DFT results

| compound | space group | case | functional | result |
|---|---|---|---|---|
| Nb2Ta5 | - | (101)-cut slab, ~10 Å slab cut parallel to the {710} planes of the cubic parent structure | SOGGA | electron work function 3.76 eV |
| NiCo3Fe3 (11-20) surface | R3m, No. 160 | 4.9 Å thick | DFT-PBEsol | surface energy γ 2.73 J/m² |
| HgRb2GeSe4 | I-4, No. 82 | strontium dopant on a rubidium site (8-fold site), 1 out of 8 | MS0 | substitution energy E_sub -0.41 eV |
| Al4N3P | P3m1, No. 156 | neutral nitrogen vacancy (site 1 of 3), 32-atom supercell, referenced to the pure elements | DFT (r2SCAN) | defect formation enthalpy ΔH_f 6.12 eV |
| SnLa2BaO6 (001) surface | P21/c, No. 14 | 13.1 Å thick | HISS | calculated bandgap energy 4.24 eV |
| Mg10La3BaSi6 | I4mm, No. 107 | - | DFT-PBEsol | cell volume per atom 22.8 Å^3/atom |
| AlNi2Mg (110) surface | Fm-3m, No. 225 | 8.3 Å thick | hybrid DFT (HSE06) | average DOS within approximately ±0.2 eV of the Fermi level 0.355 states/eV per atom |
| Sn3TiS6Se2 | R-3m, No. 166 | - | HLE17 | lowest photon energy hν with α ≥ 10 μm⁻¹ 1.307 eV; 589 nm reflectivity 29.78 %; index of refraction at 589 nm 3.050; extinction coefficient at 589 nm 0.986; index of refraction at 193 nm 1.931; extinction coefficient at 193 nm 2.209 |